Computed values

1. Cd1 Li2 Se1 Si1 Te3 (space group Cm): hybrid DFT (HSE06) Debye temperature from elastic constants 191.8 K
2. CsKTe3 (space group Cmc21): PET-OMAD-S (machine-learned potential) Debye temperature from elastic constants 128.5 K
3. Mo2 Ta1 Ti2 W1 (space group P4/mmm): DFT (r2SCAN) Debye temperature from elastic constants 229.1 K
4. LaPtPdIn (space group R3m): DFT-PBEsol Debye temperature from elastic constants 214.9 K